DFT results

When monoclinic Y3In2AlGa2N8 (Cm, #8) is calculated with PBEsol (remark: doubtful: the cell and its end members may not have kept one structure), the energy of mixing from Y3In2Al3N8 and Y3In2Ga3N8 in the Cm structure is -2.163 meV/atom.